Calculated properties

* 2H-tungsten telluride: rVV10 volume 26.8 Å3/atom